## short-circuited TiN(111)/Hf0.5Zr0.5O2(001)/TiN(111) capacitor with a polar Pca2_1 film and Ti-terminated electrodes, 8 cation planes thick, ordered alloy, rock-salt TiN strained to fit the film, abrupt single-domain model, polarization counted from cubic fluorite, with Zr in place of all the outermost cations at its top interface, polarized toward the top interface, at the interface that the polarization points away from
r2SCAN+rVV10 results
remark: not checked against measurements
surface density of contacts between the film's O and the electrode's Ti: 22.7 per nm²
minimum distance between O in the film and Ti in the electrode: 2.07 Å
avg. contact length, film O to electrode Ti: 2.16 Å
surface density of contacts between the film's Zr and the electrode's Ti: 13.9 per nm²
minimum distance between Zr in the film and Ti in the electrode: 2.89 Å
avg. contact length, film Zr to electrode Ti: 3.46 Å

## tetragonal P4mm PbZr0.5Ti0.5O3(001) slab between two TiN(001) contacts held at the same potential, 17 cation planes thick, ending in (Zr,Ti)O2, ordered alloy, rock-salt TiN strained to fit the film, abrupt single-domain model, at the interface that the polarization points away from
r2SCAN+rVV10 results
remark: not checked against measurements; the electrode is strained by up to 5.5%
surface density of contacts between the film's O and the electrode's Ti: 12.6 per nm²
minimum distance between O in the film and Ti in the electrode: 2.02 Å
avg. contact length, film O to electrode Ti: 2.02 Å
surface density of contacts between the film's Zr and the electrode's N: 3.1 per nm²
minimum distance between Zr in the film and N in the electrode: 2.33 Å
avg. contact length, film Zr to electrode N: 2.33 Å